{"compound": "monoclinic CaAuSe₂O₆", "space_group": "C2/c, No. 15", "method": "r²SCAN", "absolute value of eQV_zz/h at the gold nucleus [MHz]": 264, "highest ν_NQR(Au) [MHz]": 138}
{"compound": "hexagonal Sr-Ir-Al compound SrIrAl₉", "space_group": "P6₃/mmc, No. 194", "method": "r²SCAN", "absolute value of eQV_zz/h at the iridium nucleus [MHz]": 92.8, "highest ν_NQR(Ir) [MHz]": 46.4}